| Compound | Symmetry | Case | Functional | Remark | Result |
|---|---|---|---|---|---|
| monoclinic GeP | - | S incorporated on the P sublattice, Wyckoff position 4i (0.04, 0, 0.33), at the chemical potential limit that most favours the defect | r2SCAN+rVV10 with HSE06 band edges | further charges may be stable | formation energy with Fermi level in mid gap 0.95 eV |
| orthorhombic BaP$_{4}$Te$_{2}$ | Pnma | N incorporated on the P sublattice, Wyckoff position 8d at (0.07, 0.01, 0.46) | r2SCAN+rVV10 with HSE06 band edges | further charges may be stable | transition level above valence band (+1/0) 0.02 eV; transition level below conduction band (+1/0) 1.68 eV; transition level above valence band (0/-2) 1.41 eV; transition level below conduction band (0/-2) 0.30 eV |
| orthorhombic Al$_{2}$InN$_{3}$ | Cmc2$_{1}$ | Al and In on each other's sites, charge: 0 | r²SCAN | - | energy to exchange two nearby atoms 0.90 eV |
| Mo$_{0.375}$Ga$_{0.625}$N | P6$_{3}$mc | random alloy | HSE | The cell didn't keep the structure that is given, since its atoms lie 0.29 Å (rms) from their sites, so its values are those of a distorted form | computed band gap 0.63 eV |
| Hf3Al3C5 | P63/mmc | (10-11) surface, ending in Hf (out of HfAlC) over Al (out of AlC), C, Al (out of HfAl2), C, C (out of AlC), Al (out of HfAlC), C, Hf, Hf, HfC (out of HfAlC), Al (out of AlC), C, C, HfAl (out of HfAl2), C, C (out of AlC) and HfAlC | r²SCAN | - | work function 3.49 eV |
| triclinic Ni$_{2}$P$_{2}$S$_{3}$Se$_{3}$ | P1 | (112) facet, S (out of PS) termination above Se, Ni, P (out of PS) and S, from the bulk band edges | r2SCAN+rVV10 | - | ionization energy 5.90 eV |
| monoclinic Ag$_{2}$In$_{2}$S$_{3}$Se | C2 | Ni incorporated on the In sublattice | r2SCAN+rVV10 with HSE06 band edges | - | transition level above valence band (0/-1) 0.82 eV; transition level below conduction band (0/-1) 0.53 eV |
| Sc$_{2}$Te$_{1.125}$S$_{1.875}$ | Fddd | random alloy | r2SCAN+rVV10 | - | energy of formation -1.87 eV/atom |
| orthorhombic In$_{2}$S$_{4}$Sr | Fddd | Li incorporated on the Sr sublattice, Wyck. 8b, frac. coords. 0.12 0.12 0.62 | r2SCAN+rVV10 with HSE06 band edges | further charges may be stable | zero phonon line (electron capture at charge 0) 2.53 eV; relaxation energy (electron capture at charge 0) 0.64 eV; mean phonon energy (electron capture at charge 0) 22 meV; lower bound on the Huang Rhys factor (electron capture at charge 0) 29.3; classical barrier to nonradiative capture (electron capture at charge 0) 1.39 eV; emission peak if radiative (electron capture at charge 0) 1.89 eV |
| HfZrO4 | Pc | Ga on Hf's site next to Ga on Hf's site, an ordered alloy | HSE | the host may rearrange around Ga_Hf–Ga_Hf(0) | net spin moment (charge 0) 0 μB |
| YCr$_{0.5}$V$_{0.5}$O$_{3}$ | Pnma | random alloy | HSE | - | computed band gap 2.90 eV |
| cubic ZnIn2S4 | Fd-3m | (100) surface, ending in half a plane of Zn over In2S4, from the bulk band edges | HSE | - | electron affinity 4.38 eV |